Calculated properties

At the rVV10 level, ordered Sn0.5Ge0.5S2 (P-3m1) shows a lowest zone-centre optic mode frequency (negative when imaginary) of 30.42 cm^-1.
According to DFT (r2SCAN), AlH3 (R-3c) (+1% uniaxial strain along [0001]) has a lowest zone-centre optic mode frequency (negative when imaginary) of 321.8 cm^-1.
According to MACE-MPA-0 (machine-learned potential), AlCu2ScO4 (P-3m1) has a lowest zone-centre optic mode frequency (negative when imaginary) of 58.92 cm^-1.
At the PBE+D3(BJ) level, zinc-blende InSb (F-43m) (uniaxially strained by -2% along [001]) shows a lowest zone-centre optic mode frequency (negative when imaginary) of 174.3 cm^-1.
At the MACE-MPA-0 (machine-learned potential) level, InAgOS (P3m1) shows a lowest zone-centre optic mode frequency (negative when imaginary) of 15.74 cm^-1.
At the PET-MAD-S 1.6 (machine-learned potential) level, ordered Ge0.25Si0.75 (P2/m) (+1.6% (001) biaxial strain) shows a lowest zone-centre optic mode frequency (negative when imaginary) of 88.92 cm^-1.
According to GFN1-xTB (tight binding), GeSi5 (P-3m1) has a lowest zone-centre optic mode frequency (negative when imaginary) of 47.72 cm^-1.
At the PET-MAD-S 1.6 (machine-learned potential) level, MoTiCN (R3m) shows a lowest zone-centre optic mode frequency (negative when imaginary) of 155.9 cm^-1.
At the DFT-PBE level, AlCr2VO6 (R3) (remark: not the ground state) shows a lowest zone-centre optic mode frequency (negative when imaginary) of 232.7 cm^-1.
According to DFT-PBEsol, ordered In0.5Al0.5P (P-4m2) has a lowest zone-centre optic mode frequency (negative when imaginary) of 96.48 cm^-1 and a relative permittivity εr (electronic contribution, averaged over directions) of 9.543.
At the PET-MAD-S 1.6 (machine-learned potential) level, SnZnN2 (R3m) shows a lowest zone-centre optic mode frequency (negative when imaginary) of 97.57 cm^-1.
According to PET-OMat-S (machine-learned potential), MgGeN2 (P3m1) has a lowest zone-centre optic mode frequency (negative when imaginary) of 141.3 cm^-1.
At the MACE-MPA-0 (machine-learned potential) level, InGaBi2S6 (P-6m2) shows a lowest zone-centre optic mode frequency (negative when imaginary) of -84.56 cm^-1.
At the DFT-PBEsol level, Sc3AlO6 (Cm) shows a lowest zone-centre optic mode frequency (negative when imaginary) of 94.39 cm^-1.
According to DFT (r2SCAN), chalcopyrite SnCdAs2 has a lowest zone-centre optic mode frequency (negative when imaginary) of 44.60 cm^-1.
According to SevenNet-0 (machine-learned potential), In4TeSeS2 (Fmm2) has a lowest zone-centre optic mode frequency (negative when imaginary) of -26.92 cm^-1.
At the DFT-PBEsol level, HfSiC2 (P63mc) (+1.6% (0001) biaxial strain) shows a lowest zone-centre optic mode frequency (negative when imaginary) of 53.78 cm^-1.
According to SevenNet-0 (machine-learned potential), ordered Sn0.125Si0.375Ge0.5 (I-42m) (shear strain of +3.6% between the [001] and [110] directions) has a lowest zone-centre optic mode frequency (negative when imaginary) of 84.90 cm^-1.
According to DFT-PBEsol, LaTaO4 (P-4m2) (on the lattice of LuTaO4) has a lowest zone-centre optic mode frequency (negative when imaginary) of -117.8 cm^-1.
At the DFT (LDA) level, Al3P2As (P3m1) (uniaxially strained by -1.5% along [0001]) shows a lowest zone-centre optic mode frequency (negative when imaginary) of 76.67 cm^-1.
According to MACE-MPA-0 (machine-learned potential), Fe6PtMn (P4/mmm) has a lowest zone-centre optic mode frequency (negative when imaginary) of 103.2 cm^-1.
At the DFT (r2SCAN) level, AlMo (Cmmm) (uniaxially strained by +3% along [100]) shows a lowest zone-centre optic mode frequency (negative when imaginary) of 116.6 cm^-1.
At the revPBE level, cubic ZrO2 (Fm-3m) shows a lowest zone-centre optic mode frequency (negative when imaginary) of 210.7 cm^-1.
At the optB88-vdW level, AlP (P63/mmc) shows a lowest zone-centre optic mode frequency (negative when imaginary) of -119.0 cm^-1.